## amorphous In-Ga-Zn oxide (In:Ga:Zn = 1:4:1), Zn atom (bonded to 4 O; 3.93 Å from the defect) at an O vacancy (charge 0; the missing O was bonded to 2 Ga and 1 Zn; nearest metals Ga at 1.5 Å, Ga at 1.6 Å, Zn at 2.2 Å, Zn at 3.6 Å and Zn at 3.6 Å)
DFT (r2SCAN) results
remark: not checked against measurements; a learned potential made the glass; with the core hole its sign may differ
initial-state Zn 1s binding-energy shift (relative to its element's mean in the defect-free film): -0.23 eV
initial-state Zn 1s binding-energy shift (relative to the same atom without the defect): 0.05 eV

## amorphous GaZnO_x (Ga/Zn = 1/1), Zn atom (bonded to 3 O; to 4 O without the defect; 1.82 Å from the defect) at an O vacancy (charge 0; the missing O was bonded to 4 Zn; nearest metals Zn at 1.8 Å, Zn at 1.8 Å, Zn at 1.9 Å, Zn at 3.0 Å and Ga at 3.3 Å)
DFT (r2SCAN) results
remark: not checked against measurements; a learned potential made the glass; with the core hole its sign may differ
initial-state Zn 1s binding-energy shift (relative to its element's mean in the defect-free film): 0.64 eV
initial-state Zn 1s binding-energy shift (relative to the same atom without the defect): 0.56 eV

## amorphous In-Ga-Zn oxide (In:Ga:Zn = 4:2:3), Zn atom (bonded to 4 O; 2.81 Å from the defect) at interstitial H (charge -1; as H on metal; nearest metals Zn at 1.6 Å, In at 2.0 Å, Zn at 2.7 Å, Zn at 2.8 Å and Zn at 3.1 Å)
DFT (r2SCAN) results
remark: not checked against measurements; a learned potential made the glass; usually not the lowest form at this charge; includes a lasting rearrangement of the glass; without the cell's charged background, about 0.2 eV higher per unit of positive charge; with the core hole its sign may differ
initial-state Zn 1s binding-energy shift (relative to its element's mean in the defect-free film): 0.26 eV
initial-state Zn 1s binding-energy shift (relative to the same atom without the defect): -0.12 eV

## amorphous Ga-Zn oxide (Ga:Zn = 1:2), Zn atom (bonded to 4 O; to 5 O without the defect; 3.69 Å from the defect) at an O vacancy with one H 2.1 Å away (charge +1; as H on metal; the missing O was bonded to 3 Ga; the metals nearest to the vacant site are Ga at 1.9 Å, Ga at 2.2 Å, Ga at 2.4 Å, Zn at 2.6 Å and Zn at 2.7 Å)
DFT (r2SCAN) results
remark: not checked against measurements; a learned potential made the glass; without the cell's charged background, about 0.2 eV higher per unit of positive charge; with the core hole its sign may differ
initial-state Zn 1s binding-energy shift (relative to its element's mean in the defect-free film): -0.19 eV
initial-state Zn 1s binding-energy shift (relative to the same atom without the defect): -0.07 eV